According to DFT-r2SCAN, the (Al_B + N_B) complex in hexagonal BN (at the measured lattice, charge +2) (remark: such values missed their lab check, which had only other elements) has an initial-state shift in B 1s core-electron binding energy (ΔCEBE) from its perfect-crystal value, for a single atom 4.2 Å from the defect center of 2.37 eV.